DFT results

Task: estimate the r²SCAN result for the (510) surface of Fe7Ga3 (space group C2/m).
Answer: energy of hydrogen adsorption with the regularized-restored SCAN (r²SCAN) functional -0.89 eV

Task: estimate the r²SCAN result for the (001) tetragonal ErTiGe surface (space group #129).
Answer: energy of hydrogen adsorption with the regularized-restored SCAN (r²SCAN) functional -0.41 eV, r2SCAN-calculated adsorption energy E_ads for OH -1.94 eV and r2SCAN adsorption energy of H relative to that of OH 1.53 eV

Q: What does r²SCAN give for the (100) orthorhombic CsAg₂In surface (space group #59) (slab: large)?
A: The energy of hydrogen adsorption with the regularized-restored SCAN (r²SCAN) functional is -0.211 eV.

Q: What does r²SCAN give for the (011̄2) rhombohedral CuTi₂S₄ surface?
A: The energy of hydrogen adsorption with the regularized-restored SCAN (r²SCAN) functional is 0.33 eV, the energy of chlorine adsorption with the regularized-restored SCAN (r²SCAN) functional is -1.12 eV and the r2SCAN-calculated ΔΔE_ads(H − Cl) is 1.45 eV.

Q: What does r²SCAN give for the (130) surface of Zr3SiC (space group Cmcm)?
A: The energy of hydrogen adsorption with the regularized-restored SCAN (r²SCAN) functional is -1.53 eV.

Task: estimate the r²SCAN result for the (10-11) surface of Au2BiSb3 (space group R-3).
Answer: energy of hydrogen adsorption with the regularized-restored SCAN (r²SCAN) functional 0.29 eV, energy of sulfur adsorption with the regularized-restored SCAN (r²SCAN) functional 0.01 eV and r2SCAN-calculated ΔΔE_ads(H − S) 0.28 eV

Task: estimate the r²SCAN result for the (100) perovskite Ti₃AlC surface.
Answer: energy of hydrogen adsorption with the regularized-restored SCAN (r²SCAN) functional -0.956 eV

Q: What does r²SCAN give for the (0001) hexagonal Cr₃AlC₂ surface (space group #194) (slab: large)?
A: The energy of hydrogen adsorption with the regularized-restored SCAN (r²SCAN) functional is -0.90 eV.

Q: What does r²SCAN give for the (11-20) surface of Ti3NbAl2 (space group P-3m1)?
A: The energy of hydrogen adsorption with the regularized-restored SCAN (r²SCAN) functional is -1.23 eV.

Q: What does r²SCAN give for the (102) famatinite-type Cu₃AsSe₄ surface?
A: The energy of hydrogen adsorption with the regularized-restored SCAN (r²SCAN) functional is -0.306 eV.

Q: What does r²SCAN give for Zr₂AlC MAX phase (remark: −0.96 eV on another face)?
A: The energy of hydrogen adsorption with the regularized-restored SCAN (r²SCAN) functional is -1.55 eV.

Q: What does r²SCAN give for the (101̄) monoclinic Ca₂PdSi surface (space group #11)?
A: The energy of hydrogen adsorption with the regularized-restored SCAN (r²SCAN) functional is -0.48 eV, the r2SCAN-calculated adsorption energy E_ads for CO is -1.516 eV and the r2SCAN adsorption energy of H relative to that of CO is 1.03 eV.

Task: estimate the r²SCAN result for the (100) monoclinic Y₄Ir₂Pb₅ surface (space group #10).
Answer: energy of hydrogen adsorption with the regularized-restored SCAN (r²SCAN) functional -0.206 eV, r2SCAN-calculated adsorption energy E_ads for CO -0.85 eV and r2SCAN adsorption energy of H relative to that of CO 0.64 eV

Q: What does r²SCAN give for the (130) orthorhombic Hf₄BN₂ surface (space group #63)?
A: The energy of hydrogen adsorption with the regularized-restored SCAN (r²SCAN) functional is -1.52 eV, the energy of sulfur adsorption with the regularized-restored SCAN (r²SCAN) functional is -3.61 eV and the r2SCAN-calculated ΔΔE_ads(H − S) is 2.08 eV.

Q: What does r²SCAN give for the (20-1) surface of Nb25S48 (space group Cm)?
A: The energy of hydrogen adsorption with the regularized-restored SCAN (r²SCAN) functional is -0.75 eV.

Q: What does r²SCAN give for the (100) rock-salt ZrC surface (space group #225)?
A: The energy of hydrogen adsorption with the regularized-restored SCAN (r²SCAN) functional is -0.62 eV.

Q: What does r²SCAN give for the (110) orthorhombic TaGe surface (space group #62) (slab: large)?
A: The energy of hydrogen adsorption with the regularized-restored SCAN (r²SCAN) functional is -0.265 eV.

Q: What does r²SCAN give for the (110) B2 RhGa surface (space group #221)?
A: The energy of hydrogen adsorption with the regularized-restored SCAN (r²SCAN) functional is -0.34 eV, the energy of sulfur adsorption with the regularized-restored SCAN (r²SCAN) functional is -1.165 eV and the r2SCAN-calculated ΔΔE_ads(H − S) is 0.82 eV.

Q: What does r²SCAN give for orthorhombic TaMoB (space group #63)?
A: The energy of hydrogen adsorption with the regularized-restored SCAN (r²SCAN) functional is -1.07 eV, the energy of nitrogen adsorption with the regularized-restored SCAN (r²SCAN) functional is -2.01 eV and the r2SCAN-calculated ΔΔE_ads(H − N) is 0.94 eV.

Task: estimate the r²SCAN result for the (001) surface of RuPt3 (space group P4/mmm) (slab: large).
Answer: energy of hydrogen adsorption with the regularized-restored SCAN (r²SCAN) functional -0.64 eV, energy of sulfur adsorption with the regularized-restored SCAN (r²SCAN) functional -2.173 eV and r2SCAN-calculated ΔΔE_ads(H − S) 1.53 eV

Q: What does r²SCAN give for the (001) orthorhombic Sc₃CoC₄ surface (space group #71) (slab: large)?
A: The energy of hydrogen adsorption with the regularized-restored SCAN (r²SCAN) functional is -0.54 eV.

Q: What does r²SCAN give for the (103) surface of ZrMnSi2 (space group Immm)?
A: The energy of hydrogen adsorption with the regularized-restored SCAN (r²SCAN) functional is -0.83 eV, the energy of chlorine adsorption with the regularized-restored SCAN (r²SCAN) functional is -2.35 eV and the r2SCAN-calculated ΔΔE_ads(H − Cl) is 1.52 eV.

Task: estimate the r²SCAN result for the (111) Cu3Au-type HfIr₃ surface.
Answer: energy of hydrogen adsorption with the regularized-restored SCAN (r²SCAN) functional -0.878 eV

Task: estimate the r²SCAN result for the (0001) alpha-Ta₂C surface (slab: large).
Answer: energy of hydrogen adsorption with the regularized-restored SCAN (r²SCAN) functional -1.36 eV